First-principles data

crystal & system & functional & remark & Al 2p3/2 CLS relative to the substrate component [eV] \\
\hline
bare α-Al2O3(0001) & surface Al atom (bonded to 3 O, and to C of the adsorbate; 0.4 Å above the adsorbate-free surface's top heavy atom; one of 3 alike) beside intact adsorbed AlMe3, coverage 0.73 per nm² & HSE06 ΔSCF on r²SCAN+rVV10 geometries & its lab check passed, but had no case like this; at best metastable, as a reacted form is lower & 0.27 \\